Computed values

Calculations on Ca2PdPtH8 (space group C2/m) with TPSS yield a volume of 10.6 Å³ per atom.

Calculations on Co₂HfSi₂ (space group I4/mmm) ((110) biaxial strain, ε = +1%) with HISS yield a volume of 13.0 Å³ per atom.

Calculations on K₂AsF₅ (space group I4mm) with rSCAN yield a volume of 16.6 Å³ per atom.

With r2SCAN+D3(BJ)-ATM, we obtain for ZnGaSbS (space group Cm) a volume of 24.1 Å³ per atom.

With OFR2, we obtain for Sc₂HfSnC (space group P4/mmm) a volume of 18.0 Å³ per atom.

With r2SCAN+rVV10, we obtain for WRh (space group P4/mmm) a volume of 14.5 Å³ per atom.

With Stillinger-Weber (force field), we obtain for ordered HgSe₀.₇₅S₀.₂₅ (space group Amm2) a volume of 29.4 Å³ per atom.

Calculations on SbRh3 (space group Pm-3m) (-2.4% biaxial strain in the (001) plane) with PET-OMat-S (machine-learned potential) yield a volume of 15.1 Å³ per atom.

Calculations on PbSnS2 (space group R-3m) with PBEsol yield a volume of 24.7 Å³ per atom.

With PBEsol, we obtain for BaAu₂SiTe₃Se (space group P1) (+0.8% strain applied along the [100] axis) a volume of 29.9 Å³ per atom.

With BEEF-vdW, we obtain for Cu₂AuBiSe₄ (space group I4̄2m) a volume of 26.3 Å³ per atom.

Calculations on ordered In₀.₅Al₀.₅P (space group P3m1) (-1.5% strain applied along the [0001] axis) with r2SCAN yield a volume of 22.8 Å³ per atom.

Calculations on NOBrF₄ (space group I4cm) (P = 3 GPa) with rVV10 yield a volume of 13.6 Å³ per atom.

Calculations on InBiSe₂ (space group R3m) with r2SCAN yield a volume of 30.3 Å³ per atom.

With r2SCAN, we obtain for ordered Ta₀.₅Nb₀.₅Si₂ (space group Cm) a volume of 16.2 Å³ per atom.

With MACE-MPA-0 (machine-learned potential), we obtain for Ca4Zr3PbO12 (space group Im-3m) a volume of 14.6 Å³ per atom.

Calculations on ZrCu2Sn (space group Fm-3m) with mBEEF yield a volume of 16.3 Å³ per atom.

Calculations on HfMo₂TiN₂ (space group Pm) with PBEsol yield a volume of 12.5 Å³ per atom.

Calculations on Ag₂Ga₂GeO₆ (space group C2/m) (P = 9 GPa) with optPBE-vdW yield a volume of 12.0 Å³ per atom.

With GAM, we obtain for Cs₂HfBr₆ (space group R3̄m) a volume of 39.0 Å³ per atom.

With r2SCAN, we obtain for ordered ScAl₀.₅In₀.₅ (space group Fm3̄m) a volume of 20.8 Å³ per atom.

With PBEsol, we obtain for TaNi₂Al (space group Fm3̄m) ((001) biaxial strain, ε = +1%) a volume of 13.0 Å³ per atom.

With OFR2, we obtain for Cu₂CaGeSe₄ (space group I4̄2m) a volume of 23.5 Å³ per atom.

With HSE06, we obtain for GaAl3BAs5 (space group R3m) a volume of 21.1 Å³ per atom.

Calculations on Ti3Si (space group Pm-3m) with AM05 yield a volume of 15.1 Å³ per atom.

Calculations on KSr₄ (space group R3̄m) with r2SCAN yield a volume of 59.0 Å³ per atom.

With optB88-vdW, we obtain for CaWSe4 (space group I41/a) a volume of 28.1 Å³ per atom.

Calculations on ordered Mg₀.₅Zn₀.₅O (space group P4/mmm) (-1.5% strain applied along the [110] axis) with LDA yield a volume of 9.1 Å³ per atom.

With PBEsol+D3(BJ), we obtain for RbSnP (space group R3m) a volume of 29.2 Å³ per atom.

Calculations on Cs2NaWF6 (space group Fm-3m) with r2SCAN-L yield a volume of 17.0 Å³ per atom.

Calculations on SrCaYAgSe₄ (space group P2/m) ((001) biaxial strain, ε = +0.8%) with PBEsol yield a volume of 25.5 Å³ per atom.

Calculations on ordered Mg₀.₇₅Zn₀.₂₅O (space group P6̄m2) with r2SCAN yield a volume of 11.0 Å³ per atom.